Compound  Space group  Method  Result
Ag4Pd2Sr3  C2/m  DFT (r2SCAN)  reflectance (450 nm) 48 %; reflectance (550 nm) 55 %; reflectance (633 nm) 56 %; reflectance (650 nm) 56 %
Pd4Ca3  R-3  DFT (r2SCAN)  elastic constant (C15) 3.2 GPa
C12H8AgN2O4  P21/c  r²SCAN+rVV10  field gradient Vzz (Ag) 5.01 ×10²¹ V/m²; field gradient's asymmetry (Ag) 0.83; field gradient Vzz (N) -5.19 ×10²¹ V/m²; field gradient's asymmetry (N) 0.15; quadrupole coupling size (N) 2.57 MHz; highest NQR line (N) 2.02 MHz
C8H9N3O2S2  P-1  r²SCAN+rVV10 shifted to the HSE06 gap  refractive index at long wavelengths 1.88; electronic permittivity 3.53; refractive index at 589 nm 1.96; birefringence at long wavelengths 0.540; birefringence at 589 nm 0.680; Abbe number 13
Sn3AlPd4La2  P-4m2  DFT (r2SCAN)  electrons per atom (filled shells, Al 3p) 2.1; band centre from the Fermi level (filled shells, Al 3p) -2.67 eV; electrons per atom (filled shells, Sn 5s) 1.3; band centre from the Fermi level (filled shells, Sn 5s) -7.73 eV; electrons per atom (filled shells, Sn 5p) 2.7; band centre from the Fermi level (filled shells, Sn 5p) -2.75 eV
SnCoCuS4  Imma  r²SCAN + SOC  valence spin splitting 0.00 meV; valence spin splitting coefficient α 0.00 eV Å; conduction spin splitting 0.00 meV; conduction spin splitting coefficient α 0.00 eV Å
Ni2AgS3  P-3m1  DFT (r2SCAN)  states at the Fermi level 0.047 per eV per atom
Al3Zn2Sr3  Cmcm  DFT (r2SCAN)  plasma frequency 2.91 eV; rms Fermi velocity 3.84 ×10⁵ m/s; resistivity times mean free path 26.8 ×10⁻¹⁶ Ω m²; lowest plasma frequency 1.94 eV; highest plasma frequency 3.91 eV; resistivity times mean free path along best axis 15.9 ×10⁻¹⁶ Ω m²